crystal  space group  case  method  remark  result
CH3CHO adsorbed on Co/Si-terminated CoSi2(110)  -  -  RPBE//rev-vdW-DF2  the same calculation in rev-vdW-DF2 missed its lab check  adsorption energy ΔE_ads (exothermic negative) -0.93 eV; formation energy E_f with respect to gaseous CH4, H2O and H2 1.78 eV
gas-phase reaction SiCl3(OMe) → SiCl3 + OMe  -  -  a collision-limit estimate on ωB97M-V//PBE0-D3(BJ)  not checked against measurements  log10 k∞ (s⁻¹), upper bound, 200 °C -35.0; log10 k∞ (s⁻¹), upper bound, 300 °C -25.6; log10 k∞ (s⁻¹), upper bound, 400 °C -19.0
reaction Ti(Cp)* + H* → Ti* + CpH* on Al-terminated γ-TiAl(110)  -  -  rev-vdW-DF2  this method missed its lab check; only an estimate, as no saddle converged  ETS − EIS, with the reactants adsorbed separately as the initial state 2.95 eV
amorphous multicomponent oxide with In, Ga and Zn cations in a mole ratio of 2:3:1  -  O atom (neighbours Ga at 1.83 Å (which has 4 O), Ga at 1.84 Å (4 O), Zn at 2.06 Å (4 O)), quenched, defect-free, sample ID 1  HSE06 ΔSCF on r2SCAN geometries  not checked against measurements; a learned potential made the glass  O 1s chemical shift in binding energy, referenced to the average of all O sites in the defect-free film 0.35 eV
normal spinel Al2MgO4  -  Cr interstitial  DD-RSH-CAM  a lower state may be missing; this method missed its lab check on levels  ZPL energy for hole capture by the +2 charge state 4.89 eV; lattice reorganization energy λ (h⁺ capture, initial q = +2) 2.32 eV; mean energy of the phonons coupled to hole capture by a centre of charge +2 76 meV; ΔEb (classical, nonradiative hole capture, q = +2) 0.71 eV; PL band maximum ħω_max for radiative capture of a VBM hole in charge state +2 2.56 eV; emission bandwidth at 300 K for hole capture by a center of charge +2 1.04 eV
F⁻-mediated splitting of ScF2(H2O)-OSc(OH)2(H2O) (Sc2O3 model cluster) at its Sc–O bond under aqueous conditions  -  microsolvated by 3 additional H2O, etchant at 1 M, associative route (new group binds the metal first), not the lowest identified  LC-ωPBE-D3(BJ)/SMD//B3LYP-D4  this method missed its lab check; the metal has fewer neighbors than in many solids, so may react far more easily than its film; the metal may hold too few waters; ωB97M-V's barriers on metals are below measured ones; forms with a further bridge, which can be much lower, were left out  Gibbs free energy barrier at 25 °C (largest rise from the reactants or any preceding minimum) 52.9 kJ mol⁻¹
Ru(0001)-(2×2) with 0.25 ML of O in hcp sites  -  Si atom (bonded to N and 3 C) of intact adsorbed trimethyl(pyrrolidino)silane, adsorbed at a surface density of 0.99 × 10¹⁴ per cm²  r2SCAN ΔSCF on r2SCAN+rVV10 geometries  not checked against measurements; the hole is probably overscreened in this small cell  core-level Si 2p3/2 binding-energy shift (relative to Si bonded to N and 3 C in gaseous SiMe3(NC4H8), after adding the adsorbate-free surface's work function) 0.03 eV; final-state (screening) part of the Si 2p3/2 shift (relative to Si bonded to N and 3 C in gaseous SiMe3(NC4H8), after adding the adsorbate-free surface's work function) -1.56 eV
a free-standing (011) film of 8 cation layers cut from polar orthorhombic (Pca21) Hf0.5Zr0.5O2  -  polar axis c, Hf and Zr in alternate planes, with 1 × (O²⁻ added on the positive face and O²⁻ taken off on the negative face) per 37 Å² cell  one-shot HSE06 on r2SCAN+rVV10 orbitals and geometries  not checked against measurements; includes the effect of the field from its faces' net charge; it may have no barrier to the lower form; only metastable  surface excess energy per unit area relative to the parent crystal, averaged over both sides 1.679 J/m^2; energy difference E − Em (m: bulk monoclinic P21/c phase) 557.2 meV per cation
MoOBr3 adsorbed on Mo/N-terminated β-Mo2N(001)  -  -  rev-vdW-DF2  -  nearest-neighbour distance from adsorbate Mo to surface Mo 2.78 Å; shortest interfacial Br–Mo bond, adsorbate Br to surface Mo 2.62 Å; shortest interfacial O–Mo bond, adsorbate O to surface Mo 2.00 Å; longest molybdenum-bromine bond length in the adsorbate 2.66 Å; r(Mo–O) within the adsorbate 1.82 Å
L21 InAu2Lu  -  cell and coordinates from the r²SCAN meta-GGA  LAK + Boltzmann transport with a constant mean free path  not checked against measurements  three-axis average of the transverse orbital MR at a field-mean free path product of 100 T nm 2.0 %; three-axis average of the transverse orbital MR at a field-mean free path product of 1000 T nm 47 %; ordinary (orbital) longitudinal magnetoresistance averaged over three axes at a field–mean-free-path product of 100 T nm 1.5 %; ordinary (orbital) longitudinal magnetoresistance averaged over three axes at a field–mean-free-path product of 1000 T nm 22 %
TiO2 in the rutile structure  -  (110) film strained 25% of the way to the lattice of MoO2, space group Imma, the ideal rutile cell's axes a ≤ b, single domain at 0 K and fixed strain  PBEsol  the same calculation in r2SCAN+rVV10 missed its lab check; undoped rutile TiO2 comes out much too soft  min. principal dielectric constant (static) 146; intermediate principal static relative permittivity 185; largest principal zero-frequency dielectric constant 341
FeTaP  #62  after r2SCAN structural relaxation, unit cell with b < a < c  r2SCAN + spin-orbit coupling  -  vF (Fermi-surface average) 2.60 ×10⁵ m/s
GaN(10-10) with one NH2 adsorbed at each top-layer Ga site and one H at each top-layer N site  -  C atom (in C6H6N; bonded to N and 2 C) of the adsorbed product of the step NH2* + aniline → NHPh* + NH3, adsorbed at a surface density of 1.01 × 10¹⁴ per cm²  r2SCAN on r2SCAN+rVV10 geometries  the product may have lower forms  net Bader charge of the carbon atom in the ground state 0.34 e; final-state partial charge on C from Bader analysis, including the charge of the core hole -0.83 e; extra electrons in the adsorbate's Bader volumes with the core hole relative to the ground state (overestimate of charge transfer) 0.17
gaseous SeMeBr  -  -  PBE0-D3(BJ)  -  μ 2.07 D; orbital energy of the HOMO -6.48 eV; calculated HOMO-LUMO energy gap 4.25 eV; zero-point vibrational energy 99.9 kJ mol⁻¹; standard molar entropy at 298 K 314 J/(mol K); harmonic vibrational frequency of the most intense IR band 1466 1/cm
H interstitial in 2:1:1 (In:Ga:Zn) amorphous In-Ga-Zn oxide  -  H bound to Ga/In at 1.54/2.32 Å, q = -1, no O closer to H than the one at 2.41 Å  r²SCAN  a learned potential made the glass; this method's wavenumbers just missed their lab check  highest harmonic vibrational frequency of H 2017 1/cm; q_Bader(H) -0.38 e
a free-standing (100) film of 3 cation layers cut from monoclinic (P21/c) HfO2  -  bare  r2SCAN+rVV10  this method missed its lab check; it may have no barrier to the lower form; only metastable  (d_1,2 − d_bulk)/d_bulk for cation planes numbered from the face with higher E_vac -0.8 %; (d_2,3 − d_bulk)/d_bulk for cation planes numbered from the face with higher E_vac -3.6 %
amorphous Si3N4 film surface with NH2 and NH site densities of 4.3 and 4.3 nm⁻², respectively  -  reaction N-[C2H6ClSi]* + HfCl4 → N-HfCl3* + [C2H6ClSi]Cl at a full inhibitor layer of dichlorodimethylsilane (bound by SiMe2Cl2 + H* → SiC2H6Cl* + HCl; 2.6 per nm²), surface cell area 1.16 nm², p = 10 Pa  transition-state theory on optB88-vdW//r2SCAN+rVV10  not checked against measurements; a higher saddle may lie on the way; its edge-sharing tetrahedra may be unusually reactive; one patch of a glass that a learned potential made; the slab has a lower form; with estimated vibrations  log10 of the net rate per site in s⁻¹ at 150 °C, ignoring competing reactions -31.8; log10 of the net rate per site in s⁻¹ at 250 °C, ignoring competing reactions -26.2; log10 of the net rate per site in s⁻¹ at 350 °C, ignoring competing reactions -22.4
theta-Al2O3  C2/m  F on O's site next to N on O's site, in its lowest form at each charge  HSE06  not checked against measurements  formation energy relative to the unstrained crystal at -1.5% hydrostatic volume strain, defect charge 0 83 meV; formation energy relative to the unstrained crystal at +1.5% hydrostatic volume strain, defect charge 0 -83 meV; formation enthalpy change of the defect in charge state 0 with -2% equibiaxial strain in the (001) plane 204 meV; formation enthalpy change of the defect in charge state 0 with +2% equibiaxial strain in the (001) plane -187 meV; ΔE^f (q = 0, σ ∥ [100], ε = -1%) 24 meV; ΔE^f (q = 0, σ ∥ [100], ε = +1%) -24 meV
diamond cubic Si  Fd-3m  interstitial Pt, neutral, 1e20 defects/cm³  PBEsol (partly with r2SCAN force constants) + T-matrix and Boltzmann transport  the same calculation in r2SCAN missed its lab check; from a small supercell, whose images affect the defect strongly; rough, as an atom is too loosely held to be harmonic; rough, as it relaxed to another structure than r2SCAN's; that move may be an artifact of one k-point; rough, as its distortion may be an artifact of one k-point  lattice thermal conductivity reduction at 300 K 73 %; additional thermal resistivity at 300 K 20 m K/kW
the sublimation Zn4(C5H9O)4(Et)4(s) → Zn4(C5H9O)4(Et)4(g) (C5H9O has SMILES [O-]C1CCCC1)  -  molecular crystal, space group P21, 2 formula units per primitive cell  r2SCAN-D4//rev-vdW-DF2  the same calculation in rev-vdW-DF2 missed its lab check on differences between like compounds  ΔE_sub (static, no vibrations) 164.2 kJ mol⁻¹; estimated sublimation enthalpy ΔH_sub at 298 K (static ΔE_sub − 2RT) 159.2 kJ mol⁻¹; D4 contribution to ΔE_sub (static) 116.3 kJ mol⁻¹
amorphous InGaZnO4 (cooled at 3 K/ps)  -  Zn atom (bonded to 4 O at 1.97 to 2.07 Å), defect-free, quenched sample 8  r²SCAN  such values missed their lab check; a learned potential made the glass  ⁶⁷Zn quadrupole coupling constant (C_Q) 24.8 MHz; asymmetry parameter η of the electric field gradient tensor 0.30
W in place of one Ir atom in the top plane of the stepped Ir(211) surface  -  -  rev-vdW-DF2  this method missed its lab check on pure metals  ΔE_sub (W from W(s), Ir to Ir(s)) -0.33 eV; segregation energy E_seg with respect to the same type of site at a depth of 4.6 Å (negative if this site is favoured) 0.75 eV
C2H2* dissociation to 2 CH* on Rh(111)  -  -  harmonic transition-state theory on optB88-vdW//rev-vdW-DF2  the same calculation in rev-vdW-DF2 missed its lab check on barriers  log₁₀ of the forward rate constant kf (s⁻¹) at 200 °C 5.4; log₁₀ of the forward rate constant kf (s⁻¹) at 300 °C 6.7; log₁₀ of the forward rate constant kf (s⁻¹) at 400 °C 7.6; log₁₀(k_−1/s⁻¹), reverse step, per site with θ = 1 for each reacting adsorbate, T = 300 °C 2.9; log10 of the fraction of gas-phase collisions with the surface that lead to reaction at 300 °C 0.0
interstitial O in a stack of orthorhombic Hf0.5Zr0.5O2 between W(001) electrodes with 6.0 more O per nm²  -  3.0 Å inside the electrode from interface 1, 7.5×10¹³ per cm²  HSE06  one site in one model; includes a wider rearrangement of the stack; only its sign was checked against measurements  change in electron barrier height, ΔΦB,n (positive = higher EWF) -0.02 eV
amorphous multicomponent oxide with In, Ga and Zn cations in a mole ratio of 2:1:2  -  O atom (bonded to 1 In, 1 Ga and 2 Zn; 2.90 Å from the defect) (the higher in coupling of 2 such) at an O vacancy (charge 0; the missing O was bonded to 1 In, 1 Ga and 1 Zn; nearest metals Ga at 1.5 Å, Zn at 1.6 Å, In at 2.2 Å, Zn at 3.3 Å and Zn at 3.4 Å)  HSE06 on r2SCAN geometries  such values missed their lab check; a learned potential made the glass  electric quadrupole coupling constant C_Q of the O-17 nucleus 3.20 MHz
surface decomposition of HCN* to CH* + N* on the Si termination of Mo3Si(110)  -  -  optB88-vdW//rev-vdW-DF2  the same calculation in rev-vdW-DF2 missed its lab check  transition-state energy relative to the adsorbed reactant 0.86 eV; ETS − E(gas-phase reactant) -0.58 eV
an isolated pair of neutral Cs and Hg atoms  -  lowest electronic state found, relative to the separate atoms  scalar-relativistic LDA  not checked against measurements  E_int at R = 0.9 Å 579.0 eV; E_int at R = 1 Å 366.3 eV; E_int at R = 1.1 Å 234.7 eV; E_int at R = 1.2 Å 153.0 eV; E_int at R = 1.3 Å 101.6 eV; E_int at R = 1.4 Å 68.51 eV
Mo  #229  exchange of a solute Nb atom with a neighboring Mo vacancy, d = 2.73 Å, Δ(x, y, z) = (0.5, 0.5, 0.5) in fractional coordinates  RPBE + a wind-force scattering model  the same calculation in r2SCAN missed its lab check; its sign is often wrong in transition metals  electron-wind parameter K = ρZ_wind for I ∥ jump vector, counted negative when the wind drives the atom along the electron flow 82 μΩ cm
hexagonal La2O3  -  La-site Sn, ground-state structure at each charge state q  DD-r2SCAN  not checked against measurements  (-1/+1) charge transition level above the VBM 3.49 eV; pressure derivative of the (+1/-1) level position above the valence-band maximum 13 meV/GPa; d[EC − ε(+1/-1)]/dP -10 meV/GPa
reaction of [Co(H2O)6]²⁺ with C2O4²⁻ in water to give [Co(C2O4)(H2O)4] and 2 H2O  -  ligand, in any protonation state: oxalate  PBE0-D3(BJ)/SMD//B3LYP-D4 with no outer waters  the same calculation in ωB97M-V/SMD missed its lab check; the method's mean absolute error on like measurements is 8.8 log units  log10 K_assoc at T = 25 °C 14.3
wurtzite-structure Al0.67Sc0.33N with 8.33% of its cation sites occupied by Y  -  (0001) film, -3% biaxial strain, Al28Sc16Y4N48 SQS cell, homogeneous polarization switching via the h-BN-like structure  LDA  -  Ps = ΔP/2 along the c axis 120.5 μC/cm²
the gas-phase reaction Mo(NH2)5 → Mo(NH2)4 + NH2  -  -  a collision-limit estimate on PBE0-D3(BJ)  not checked against measurements  log10 k∞ (s⁻¹), upper bound, 200 °C -11.3; log10 k∞ (s⁻¹), upper bound, 300 °C -6.5; log10 k∞ (s⁻¹), upper bound, 400 °C -3.1